Computed values

Be2Am2GeO7 (space group P-421m)
functional: DFT (r2SCAN)
computed band gap: 0.56 eV